Calculated properties

methylated amorphous SiO2 (a model of SiOCH), with 2.8 Si-CH3 and 1.4 OH per nm², carrying the product of C-H* + RuO4 → C-(RuO4·H)*, reaction RuO2(OH)(μ-O)* + H2 → (RuO2(OH)(μ-O)·H2)* (with its H-H bond parted), 1.45 nm² cell, gas at 10 Pa
functional: transition-state theory on HSE06-D3(BJ)//r2SCAN+rVV10
remark: not checked against measurements; a higher saddle may lie on the way; a spin crossing wasn't calculated; one patch of a glass that a learned potential made; the path was followed in a higher electronic state; the slab may have a lower form; with estimated vibrations
base-10 logarithm of the per-site net rate in s⁻¹ at 150 °C, assuming no competing reactions: -13.4
base-10 logarithm of the per-site net rate in s⁻¹ at 250 °C, assuming no competing reactions: -10.4
base-10 logarithm of the per-site net rate in s⁻¹ at 350 °C, assuming no competing reactions: -8.3
base-10 logarithm of the per-site net rate in s⁻¹ at 450 °C, assuming no competing reactions: -6.8

clean W(110) surface, reaction Hthd → C11H19O2* + H* (in which further bonds part too; Hthd = 2,2,6,6-tetramethyl-3,5-heptanedione (enol)), 1.48 nm² cell, gas at 10 Pa
functional: transition-state theory on optB88-vdW//r2SCAN+rVV10
remark: r2SCAN+rVV10 missed its lab check on sticking probabilities; other bonds change too
base-10 logarithm of the per-site net rate in s⁻¹ at 150 °C, assuming no competing reactions: 4.3
base-10 logarithm of the per-site net rate in s⁻¹ at 250 °C, assuming no competing reactions: 4.2
base-10 logarithm of the per-site net rate in s⁻¹ at 350 °C, assuming no competing reactions: 4.2
base-10 logarithm of the per-site net rate in s⁻¹ at 450 °C, assuming no competing reactions: 4.2

clean Ru(0001) surface, reaction [C4H10O3P]H* + HfCl4 → [C4H10O3P]HfCl3* + HCl at a full inhibitor layer of butylphosphonic acid (bound by BuPO3H2 → PC4H10O3* + ½ H2; 5.7 per nm²), less one molecule per cell,, 1.57 nm² cell, gas at 10 Pa
functional: transition-state theory on rev-vdW-DF2//r2SCAN+rVV10
remark: not checked against measurements; from a constrained structure, not a true saddle; the reference layer relaxed to a lower form; the top may be a constrained point on the way into the layer; with estimated vibrations
base-10 logarithm of the per-site net rate in s⁻¹ at 150 °C, assuming no competing reactions: -20.1
base-10 logarithm of the per-site net rate in s⁻¹ at 250 °C, assuming no competing reactions: -16.3
base-10 logarithm of the per-site net rate in s⁻¹ at 350 °C, assuming no competing reactions: -13.6

amorphous HfO2 surface bearing 6.7 OH groups per nm², reaction O-H* + HfCp2Cl2 → O-Hf(C5H5)2Cl* + HCl (HfCp2Cl2 = dichlorobis(cyclopentadienyl)hafnium) at a full inhibitor layer of acetylacetone (enol) (bound by Hacac + OH* → C5H7O2* + H2O; 3.3 per nm²), less one molecule per cell,, 1.19 nm² cell, gas at 10 Pa
functional: transition-state theory on optB88-vdW//r2SCAN+rVV10
remark: not checked against measurements; a higher saddle may lie on the way; a spectator ligand has slipped on or left its metal; from a constrained structure, not a true saddle; one patch of a glass that a learned potential made; the true top may be higher; with estimated vibrations
base-10 logarithm of the per-site net rate in s⁻¹ at 150 °C, assuming no competing reactions: -27.6
base-10 logarithm of the per-site net rate in s⁻¹ at 250 °C, assuming no competing reactions: -22.4
base-10 logarithm of the per-site net rate in s⁻¹ at 350 °C, assuming no competing reactions: -18.8

amorphous Al2O3 surface bearing 7.2 OH groups per nm², reaction MoCl5 → MoCl4* + Cl* at a full inhibitor layer of butyl(dimethylamino)dimethylsilane (bound by SiMe2(nBu)(NMe2) + H* → SiC6H15* + C2H7N; 2.7 per nm²), less one molecule per cell,, 1.11 nm² cell, gas at 10 Pa
functional: transition-state theory on r2SCAN+rVV10
remark: not checked against measurements; an unconfirmed saddle; one patch of a glass that a learned potential made; the product can fall back, so it assumes a further step that takes 1 s; the reference layer relaxed to a lower form; the slab has a lower form; with estimated vibrations
base-10 logarithm of the per-site net rate in s⁻¹ at 250 °C, assuming no competing reactions: -7.1
base-10 logarithm of the per-site net rate in s⁻¹ at 400 °C, assuming no competing reactions: -8.6
base-10 logarithm of the per-site net rate in s⁻¹ at 550 °C, assuming no competing reactions: -9.5

clean Co(0001) surface, reaction [C2H5O]* + MoO2Cl2 → Cl* + [C2H5O]MoO2Cl at a full inhibitor layer of ethanol (bound by EtOH → C2H5O* + ½ H2; 5.4 per nm²), 1.47 nm² cell, gas at 10 Pa
functional: transition-state theory on r2SCAN+rVV10
remark: not checked against measurements; from a constrained structure, not a true saddle; the adsorbed precursor is ionized, so this holds only at about one per cell; the separated products may be too high; the top may be a constrained point on the way into the layer; with estimated vibrations
base-10 logarithm of the per-site net rate in s⁻¹ at 250 °C, assuming no competing reactions: 2.9
base-10 logarithm of the per-site net rate in s⁻¹ at 400 °C, assuming no competing reactions: 2.3
base-10 logarithm of the per-site net rate in s⁻¹ at 550 °C, assuming no competing reactions: 1.9

clean Cu(111) surface, reaction HfCp(NMe2)3 → Hf(C5H5)(NMe2)2* + NMe2* (HfCp(NMe2)3 = (cyclopentadienyl)tris(dimethylamido)hafnium) at a full inhibitor layer of acetic acid (bound by AcOH → C2H3O2* + ½ H2; 6.7 per nm²), less one molecule per cell,, 1.48 nm² cell, gas at 10 Pa
functional: transition-state theory on optB88-vdW//r2SCAN+rVV10
remark: not checked against measurements; a product has no bond to the surface, and might desorb; a surface atom is drawn up, over an unknown barrier; from a constrained structure, not a true saddle; the inhibitors move aside, over an unknown barrier; the product can fall back, so it assumes a further step that takes 1 s; with estimated vibrations
base-10 logarithm of the per-site net rate in s⁻¹ at 150 °C, assuming no competing reactions: -15.2
base-10 logarithm of the per-site net rate in s⁻¹ at 250 °C, assuming no competing reactions: -15.6
base-10 logarithm of the per-site net rate in s⁻¹ at 350 °C, assuming no competing reactions: -15.8

clean TiN(100) surface, reaction C6H18NSi2* + H2 → SiMe3(NHSiMe3) + H* at a full inhibitor layer of hexamethyldisilazane (bound by SiMe3(NHSiMe3) → Si2C6H18N* + ½ H2; 1.7 per nm²), 1.78 nm² cell, gas at 10 Pa
functional: transition-state theory on r2SCAN+rVV10
remark: this method missed its lab check on layers' densities and losses
base-10 logarithm of the per-site net rate in s⁻¹ at 150 °C, assuming no competing reactions: -6.8
base-10 logarithm of the per-site net rate in s⁻¹ at 250 °C, assuming no competing reactions: -3.3
base-10 logarithm of the per-site net rate in s⁻¹ at 350 °C, assuming no competing reactions: -1.1
base-10 logarithm of the per-site net rate in s⁻¹ at 450 °C, assuming no competing reactions: -0.3

clean Mo(110) surface, reaction pyrrole → NC4H4* + H* (by N-H scission), 1.12 nm² cell, gas at 10 Pa
functional: transition-state theory on optB88-vdW//r2SCAN+rVV10
remark: r2SCAN+rVV10 missed its lab check on sticking probabilities; with estimated vibrations
base-10 logarithm of the per-site net rate in s⁻¹ at 150 °C, assuming no competing reactions: 3.9
base-10 logarithm of the per-site net rate in s⁻¹ at 250 °C, assuming no competing reactions: 4.4
base-10 logarithm of the per-site net rate in s⁻¹ at 350 °C, assuming no competing reactions: 4.4
base-10 logarithm of the per-site net rate in s⁻¹ at 450 °C, assuming no competing reactions: 4.4

amorphous Ta2O5 with 4.7 OH per nm², reaction [C6H5N]H* + Hf(NMe2)4 → [C6H5N]Hf(NMe2)3* + HNMe2 (Hf(NMe2)4 = tetrakis(dimethylamido)hafnium) at a full inhibitor layer of aniline (bound by aniline + OH* → C6H6N* + H2O; 3.9 per nm²), less one molecule per cell,, 1.27 nm² cell, gas at 10 Pa
functional: transition-state theory on HSE06-D3(BJ)//r2SCAN+rVV10
remark: not checked against measurements; from a constrained structure, not a true saddle; one patch of a glass that a learned potential made; the slab has a lower form; the true top may be higher; with estimated vibrations
base-10 logarithm of the per-site net rate in s⁻¹ at 150 °C, assuming no competing reactions: -7.3
base-10 logarithm of the per-site net rate in s⁻¹ at 250 °C, assuming no competing reactions: -7.2
base-10 logarithm of the per-site net rate in s⁻¹ at 350 °C, assuming no competing reactions: -7.1

bare WC(0001), ending in W, reaction aniline → NHPh* + H* (by N-H scission), 0.88 nm² cell, gas at 10 Pa
functional: transition-state theory on rev-vdW-DF2//r2SCAN+rVV10
remark: this method missed its lab check on sticking probabilities; assumes that the H is carried off
base-10 logarithm of the per-site net rate in s⁻¹ at 150 °C, assuming no competing reactions: 4.2
base-10 logarithm of the per-site net rate in s⁻¹ at 250 °C, assuming no competing reactions: 4.4
base-10 logarithm of the per-site net rate in s⁻¹ at 350 °C, assuming no competing reactions: 4.3
base-10 logarithm of the per-site net rate in s⁻¹ at 450 °C, assuming no competing reactions: 4.3

amorphous Si3N4 with surface densities of 4.3 NH2 and 4.3 NH per nm², reaction N-H* + Ru(tmm)(CO)3 → N-Ru(CO)3(tmm·H)* (Ru(tmm)(CO)3 = tricarbonyl(trimethylenemethane)ruthenium), 1.16 nm² cell, gas at 10 Pa
functional: transition-state theory on optB88-vdW//r2SCAN+rVV10
remark: r2SCAN+rVV10 missed its lab check on sticking probabilities; its edge-sharing tetrahedra may be unusually reactive; one patch of a glass that a learned potential made; the adsorbed and transition states count from slightly different forms of the surface; the product can fall back, so it assumes a further step that takes 1 s; the reference surface relaxed to a lower form; the saddle may be that of another motion; the slab has a lower form; with estimated vibrations
base-10 logarithm of the per-site net rate in s⁻¹ at 150 °C, assuming no competing reactions: -7.6
base-10 logarithm of the per-site net rate in s⁻¹ at 250 °C, assuming no competing reactions: -8.7
base-10 logarithm of the per-site net rate in s⁻¹ at 350 °C, assuming no competing reactions: -9.5
base-10 logarithm of the per-site net rate in s⁻¹ at 450 °C, assuming no competing reactions: -10.0

bare Pt(111), reaction Hf(MeCp)2Me2 → C14H19Hf* + H* (by C-H scission; Hf(MeCp)2Me2 = dimethylbis(methylcyclopentadienyl)hafnium), 1.07 nm² cell, gas at 10 Pa
functional: transition-state theory on rev-vdW-DF2//r2SCAN+rVV10
remark: this method missed its lab check on sticking probabilities; a lower path may exist; a lower, reacted state exists; assumes that the H is carried off; its electronic state is in doubt; with estimated vibrations
base-10 logarithm of the per-site net rate in s⁻¹ at 150 °C, assuming no competing reactions: 4.1
base-10 logarithm of the per-site net rate in s⁻¹ at 250 °C, assuming no competing reactions: 4.1
base-10 logarithm of the per-site net rate in s⁻¹ at 350 °C, assuming no competing reactions: 4.0
base-10 logarithm of the per-site net rate in s⁻¹ at 450 °C, assuming no competing reactions: 4.0

hydroxylated ZrO2(-111) in the monoclinic phase, with 4.5 bridging OH/nm², reaction O-H* + MoO2Cl2 → O-MoO2Cl* + HCl at a full inhibitor layer of (dimethylamino)trimethylsilane (bound by SiMe3(NMe2) + H* → SiC3H9* + C2H7N; 3.0 per nm²), less one molecule per cell,, 1.33 nm² cell, gas at 10 Pa
functional: transition-state theory on HSE06-D3(BJ)//r2SCAN+rVV10
remark: not checked against measurements; from a constrained structure, not a true saddle; the products lie above the transition state; with estimated vibrations
base-10 logarithm of the per-site net rate in s⁻¹ at 250 °C, assuming no competing reactions: 4.2
base-10 logarithm of the per-site net rate in s⁻¹ at 400 °C, assuming no competing reactions: 4.2
base-10 logarithm of the per-site net rate in s⁻¹ at 550 °C, assuming no competing reactions: 4.1

amorphous TiO2 surface bearing 4.1 OH groups per nm², reaction C5H13O3Si* + H2O → C5H14O3Si + OH* at a full inhibitor layer of trimethoxy(propyl)silane (bound by Si(nPr)(OMe)3 + H* → SiC5H13O2* + CH4O; 2.0 per nm²), 1.46 nm² cell, gas at 10 Pa
functional: transition-state theory on HSE06-D3(BJ)//r2SCAN+rVV10
remark: r2SCAN+rVV10 missed its lab check on layers' densities and losses; one patch of a glass that a learned potential made; the loss may only thin the layer; the reference surface relaxed to a lower form; with estimated vibrations
base-10 logarithm of the per-site net rate in s⁻¹ at 150 °C, assuming no competing reactions: -9.8
base-10 logarithm of the per-site net rate in s⁻¹ at 250 °C, assuming no competing reactions: -6.4
base-10 logarithm of the per-site net rate in s⁻¹ at 350 °C, assuming no competing reactions: -4.2
base-10 logarithm of the per-site net rate in s⁻¹ at 450 °C, assuming no competing reactions: -3.0